DFT results

Formula	Space group	Theory	Remark	Enthalpy of mixing ΔH_mix from the Pmm2 end members Pb2LaNbO6 and Pb2LaNbS6 [meV/atom]
Pb2LaNbS5O	Pmm2, #25	DFT-PBE	doubtful: it includes the strain energy of another functional's geometry	7.357